Simulation summary

ZrNi2Al5 in I4/mmm
functional: SG4
D(E) averaged from about 0.2 eV below to about 0.2 eV above EF: 0.309 states/eV per atom

tetragonal In₄AuTi₅(110) surface in No. 123, 8.3 Å slab
functional: HSE06 hybrid DFT
D(E) averaged from about 0.2 eV below to about 0.2 eV above EF: 0.762 states/eV per atom

Mg2La3In4 in C2/m, (010) surface, 9.9 Å film
functional: r²SCAN+D3(BJ)
D(E) averaged from about 0.2 eV below to about 0.2 eV above EF: 0.684 states/eV per atom

hexagonal Co₆ScGe₆(10-11) surface in No. 191, 3.8 Å slab
functional: DFT (PBEsol)
D(E) averaged from about 0.2 eV below to about 0.2 eV above EF: 0.811 states/eV per atom

MgNi5P2 in Immm, (010) surface, 9.6 Å film
functional: BEEF-vdW
D(E) averaged from about 0.2 eV below to about 0.2 eV above EF: 0.528 states/eV per atom

tetragonal AlAu(001) surface in No. 129, 15.8 Å slab
functional: HSE06 hybrid DFT
D(E) averaged from about 0.2 eV below to about 0.2 eV above EF: 0.206 states/eV per atom

tetragonal ZnYMgCa(110) surface in No. 99, 7.6 Å slab
functional: HSE06 hybrid DFT
D(E) averaged from about 0.2 eV below to about 0.2 eV above EF: 0.706 states/eV per atom

orthorhombic NiFeTi₄(010) surface in No. 65, 14.3 Å slab
functional: DFT-LDA
D(E) averaged from about 0.2 eV below to about 0.2 eV above EF: 1.551 states/eV per atom
maximum site-projected spin moment: 0.000 Bohr magnetons

tetragonal Ni₂PdPtFe₆(110) surface in No. 99, 3.7 Å slab
functional: DFT (PBEsol)
D(E) averaged from about 0.2 eV below to about 0.2 eV above EF: 0.996 states/eV per atom
spin polarisation of the electronic states near the Fermi level: -57.53 %
maximum site-projected spin moment: 2.997 Bohr magnetons

trigonal Y₂Mg₄Ca₃ in No. 164
functional: HSE06 hybrid DFT
D(E) averaged from about 0.2 eV below to about 0.2 eV above EF: 0.683 states/eV per atom

rhombohedral AlPt₂Y(11-20) surface in No. 166, 4.3 Å slab
functional: HSEsol
remark: doubtful
D(E) averaged from about 0.2 eV below to about 0.2 eV above EF: 0.220 states/eV per atom

BaSr2Zn4 in Immm
functional: HSE06 hybrid DFT
D(E) averaged from about 0.2 eV below to about 0.2 eV above EF: 0.733 states/eV per atom

orthorhombic Co₃Mo₂Si₄(010) surface in No. 44, 17.3 Å slab
functional: r2SCAN meta-GGA
D(E) averaged from about 0.2 eV below to about 0.2 eV above EF: 0.388 states/eV per atom

orthorhombic AuTiHfN(001) surface in No. 63, 4.3 Å slab
functional: r2SCAN meta-GGA
D(E) averaged from about 0.2 eV below to about 0.2 eV above EF: 0.806 states/eV per atom

monoclinic trivanadium tetrasulfide(110) surface in No. 12, 9.2 Å slab
functional: DFT (PBEsol)
remark: not the ground state
D(E) averaged from about 0.2 eV below to about 0.2 eV above EF: 0.667 states/eV per atom
spin polarisation of the electronic states near the Fermi level: 24.53 %
maximum site-projected spin moment: 1.323 Bohr magnetons

tetragonal NiRhFeMo in No. 119
functional: SCAN+rVV10
D(E) averaged from about 0.2 eV below to about 0.2 eV above EF: 0.535 states/eV per atom
mean Fermi speed: 4.031 10⁵ m/s
spin polarisation of the electronic states near the Fermi level: -8.16 %
maximum site-projected spin moment: 2.772 Bohr magnetons

Sc5TiAs6 in C2/m, (010) surface, 11.4 Å film
functional: r2SCAN meta-GGA
D(E) averaged from about 0.2 eV below to about 0.2 eV above EF: 0.313 states/eV per atom

V4N3 in I4/mmm, (100) surface, 4.0 Å film
functional: HSE06 hybrid DFT
D(E) averaged from about 0.2 eV below to about 0.2 eV above EF: 0.274 states/eV per atom

orthorhombic CuPd₂Ca₂(100) surface in No. 71, 6.4 Å slab
functional: DFT (PBEsol)
D(E) averaged from about 0.2 eV below to about 0.2 eV above EF: 0.451 states/eV per atom

IrRh2Pt in R-3m, (11-20) surface, 6.8 Å film
functional: DFT (PBEsol)
D(E) averaged from about 0.2 eV below to about 0.2 eV above EF: 1.588 states/eV per atom

tetragonal FeMn₄Hf₅(101) surface in No. 123, 12.2 Å slab
functional: r2SCAN meta-GGA
D(E) averaged from about 0.2 eV below to about 0.2 eV above EF: 0.871 states/eV per atom
spin polarisation of the electronic states near the Fermi level: -26.16 %
maximum site-projected spin moment: 4.146 Bohr magnetons

AlNiLaMg, slab cut parallel to the (110) plane, thickness ≈ 8 Å, indices referred to the ordered cell
functional: r2SCAN meta-GGA
D(E) averaged from about 0.2 eV below to about 0.2 eV above EF: 0.689 states/eV per atom

hexagonal Fe₃Y₂Si(10-10) surface in No. 194, 13.2 Å slab
functional: HSE06 hybrid DFT
D(E) averaged from about 0.2 eV below to about 0.2 eV above EF: 0.359 states/eV per atom
spin polarisation of the electronic states near the Fermi level: -17.37 %

orthorhombic AuPt₂Ca₃(100) surface in No. 65, 4.9 Å slab
functional: AM05
D(E) averaged from about 0.2 eV below to about 0.2 eV above EF: 0.218 states/eV per atom

monoclinic In₂Mg(010) surface in No. 8, 10.0 Å slab
functional: HSEsol
remark: doubtful
D(E) averaged from about 0.2 eV below to about 0.2 eV above EF: 0.344 states/eV per atom

cubic vanadium(001) surface in No. 223, 8.9 Å slab
functional: MS-PBEl
D(E) averaged from about 0.2 eV below to about 0.2 eV above EF: 1.456 states/eV per atom

orthorhombic Al₃Ir(001) surface in No. 63, 12.7 Å slab
functional: v2-sregTM
D(E) averaged from about 0.2 eV below to about 0.2 eV above EF: 0.394 states/eV per atom

ZnTaTiC, slab cut parallel to the (11-20) plane, about 9 Å thick, orientation given in the ordered crystal's axes, with hafnium in place of the outermost titanium
functional: r2SCAN meta-GGA
D(E) averaged from about 0.2 eV below to about 0.2 eV above EF: 0.498 states/eV per atom

rhombohedral Al₅CuNi₂ in No. 160
functional: OFR2
D(E) averaged from about 0.2 eV below to about 0.2 eV above EF: 0.419 states/eV per atom

orthorhombic NiTiHfSi₃(010) surface in No. 38, 3.7 Å slab
functional: mBEEF
D(E) averaged from about 0.2 eV below to about 0.2 eV above EF: 0.435 states/eV per atom
spin polarisation of the electronic states near the Fermi level: 23.81 %
maximum site-projected spin moment: 1.240 Bohr magnetons

epsilon-HFeO₂(100) surface, 8.3 Å slab
functional: DFT (PBEsol)
remark: doubtful: the cell isn't fully relaxed
D(E) averaged from about 0.2 eV below to about 0.2 eV above EF: 0.495 states/eV per atom
spin polarisation of the electronic states near the Fermi level: -12.15 %

BiTeSe4 in P-1, sheet, 2 layers
functional: HSE06+D3(BJ)
remark: doubtful: the cells may differ in a second way, such as a distortion that only some of them made, so their differences needn't come from the stated change
D(E) averaged from about 0.2 eV below to about 0.2 eV above EF: 0.339 states/eV per atom